When HgGeSb2 (R3m, #160) is calculated with GGA-PBE, the electronic density of states near the Fermi level (within about 0.2 eV) is 0.320 states/eV per atom and the mean carrier speed at the Fermi energy is 4.930 10⁵ m/s. When ordered In0.5Ga0.5P0.5As0.5(11-20) (P3m1, #156) (4.1 Å slab) is calculated with GLLB-SC, the calculated energy band gap is 3.3 eV.